r2SCAN shifted to the HSE06 gap gives YMnInS$_3$ [Pnma] a refractive index at long wavelengths of 2.92, an electronic permittivity of 8.50, a refractive index at 589 nm of 3.52, a birefringence at long wavelengths of 0.199, a birefringence at 589 nm of 0.488 and an onset of direct absorption at 1 per μm of 1.86 eV.
r2SCAN+rVV10 shifted to the HSE06 gap predicts that RbLi2SbS4 [I-42m] has a refractive index at long wavelengths of 2.09, an electronic permittivity of 4.38, a refractive index at 589 nm of 2.18, a birefringence at long wavelengths of 0.028, a birefringence at 589 nm of 0.034 and a Abbe number of 16.
r2SCAN+U shifted to the HSE06 gap gives PbCo(SO$_4$)$_2$ [C2/m] a refractive index at long wavelengths of 1.75, an electronic permittivity of 3.06, a refractive index at 589 nm of 1.77, a birefringence at long wavelengths of 0.041, a birefringence at 589 nm of 0.043 and a Abbe number of 50.
r2SCAN+U shifted to the HSE06 gap predicts that FeCr(PO$_4$)$_2$ [P2$_1$/m] has a refractive index at long wavelengths of 1.86, an electronic permittivity of 3.45, a refractive index at 589 nm of 1.91, a birefringence at long wavelengths of 0.065, a birefringence at 589 nm of 0.072 and a Abbe number of 21.
r2SCAN+rVV10 shifted to the HSE06 gap predicts that IrTe$_2$Br [R3m] has a refractive index at long wavelengths of 3.32, an electronic permittivity of 11.0, a refractive index at 589 nm of 4.67, a birefringence at long wavelengths of 0.298, a birefringence at 589 nm of 0.528 and an onset of direct absorption at 1 per μm of 1.83 eV.
r2SCAN+rVV10 shifted to the HSE06 gap gives RbNaAuAs [P2$_1$/m] a refractive index at long wavelengths of 2.96, an electronic permittivity of 8.77, a refractive index at 589 nm of 3.13, a birefringence at long wavelengths of 1.064, a birefringence at 589 nm of 0.976 and an onset of direct absorption at 1 per μm of 1.40 eV.
r2SCAN shifted to the HSE06 gap predicts that SrMgSF$_2$ [P4mm] has a refractive index at long wavelengths of 1.77, an electronic permittivity of 3.14, a refractive index at 589 nm of 1.81, a birefringence at long wavelengths of 0.047, a birefringence at 589 nm of 0.054 and a Abbe number of 32.
r2SCAN shifted to the HSE06 gap gives Na$_2$ScPuS$_4$ [P2/m] a refractive index at long wavelengths of 2.31, an electronic permittivity of 5.34, a refractive index at 589 nm of 2.51, a birefringence at long wavelengths of 0.266, a birefringence at 589 nm of 0.411 and an onset of direct absorption at 1 per μm of 2.28 eV.
r2SCAN shifted to the HSE06 gap predicts that M-ytterbium orthotantalate has a refractive index at long wavelengths of 1.95, an electronic permittivity of 3.78, a refractive index at 589 nm of 1.97, a birefringence at long wavelengths of 0.068, a birefringence at 589 nm of 0.071 and a Abbe number of 60.
r2SCAN shifted to the HSE06 gap gives KNa$_4$CuO$_2$Te [P4/mmm] a refractive index at long wavelengths of 1.90, an electronic permittivity of 3.60, a refractive index at 589 nm of 2.01, a birefringence at long wavelengths of 0.068, a birefringence at 589 nm of 0.079 and an onset of direct absorption at 1 per μm of 2.64 eV.
r2SCAN shifted to the HSE06 gap+SOC predicts that NaTlB2Br8 [R-3] has a refractive index at long wavelengths of 1.92, an electronic permittivity of 3.67, a refractive index at 589 nm of 1.96, a birefringence at long wavelengths of 0.014, a birefringence at 589 nm of 0.017 and a Abbe number of 29.
r2SCAN shifted to the HSE06 gap predicts that Ra3ZnNb2O9 [P-3m1] has a refractive index at long wavelengths of 2.15, an electronic permittivity of 4.63, a refractive index at 589 nm of 2.21, a birefringence at long wavelengths of 0.020, a birefringence at 589 nm of 0.022 and a Abbe number of 28.
r2SCAN+rVV10 shifted to the HSE06 gap gives C$_{12}$H$_{14}$N$_2$O$_3$S [P$\bar{1}$] a refractive index at long wavelengths of 1.78, an electronic permittivity of 3.17, a refractive index at 589 nm of 1.83, a birefringence at long wavelengths of 0.340, a birefringence at 589 nm of 0.393 and a Abbe number of 20.
r2SCAN shifted to the HSE06 gap gives AgTeO4 [Cccm] a refractive index at long wavelengths of 2.63, an electronic permittivity of 6.92, a refractive index at 589 nm of 2.06, a birefringence at long wavelengths of 0.961, a birefringence at 589 nm of 0.615 and an onset of direct absorption at 1 per μm of 1.75 eV.
r2SCAN shifted to the HSE06 gap predicts that Ba$_2$AcNpO$_6$ [P2$_1$/c] has a refractive index at long wavelengths of 1.95, an electronic permittivity of 3.80, a refractive index at 589 nm of 1.98, a birefringence at long wavelengths of 0.022, a birefringence at 589 nm of 0.022 and a Abbe number of 39.
r2SCAN shifted to the HSE06 gap+SOC predicts that HfNAt [Pmmn] has a refractive index at long wavelengths of 2.55, an electronic permittivity of 6.52, a refractive index at 589 nm of 2.75, a birefringence at long wavelengths of 0.387, a birefringence at 589 nm of 0.569 and an onset of direct absorption at 1 per μm of 2.70 eV.